DFT results

| compound | symmetry | system | functional | remark | average nearest-neighbor outward relaxation at the defect site [angstrom] | max. displacement of host atoms [angstrom] |
|---|---|---|---|---|---|---|
| CoFeGaTi | F-43m | neutral Co vacancy (V_Co), calculated in a cell of 32 atoms | r2SCAN | - | -0.062 | 0.090 |
| Ag2MgSe4Ti | I-4 | neutral Ag-on-Ti antisite (Ag_Ti), calculated in a cell of 32 atoms | r2SCAN | - | 0.136 | 0.157 |
| CrIr2Rh | I-4m2 | neutral Cr-on-Ir antisite (Cr_Ir) (site 1 of 2), calculated in a cell of 32 atoms | PBEsol | doubtful | -0.022 | 0.039 |
| GaAl5P4As2 | Cm | neutral Ga-on-As antisite (next to 2 Al and 2 Ga), 36-atom cell | r2SCAN | - | 0.035 | 0.138 |
| BiO6ScZn2 | R3 | neutral O vacancy (V_O) (site 2 of 2), calculated in a cell of 40 atoms | r2SCAN | - | 0.131 | 0.355 |
| In3Sc12Ti | P4/mmm | neutral Sc-on-In antisite (Sc_In) (site 2 of 2), calculated in a cell of 32 atoms | r2SCAN | - | 0.010 | 0.066 |
| MoTaW4 | P21/m | neutral W vacancy (V_W) (next to 3 Mo and 5 W), calculated in a cell of 24 atoms | r2SCAN | - | -0.018 | 0.050 |
| Ge3Ir4MgSr2 | P-4m2 | neutral Ge vacancy (V_Ge) (5-fold site), calculated in a cell of 30 atoms | r2SCAN | - | -0.018 | 0.273 |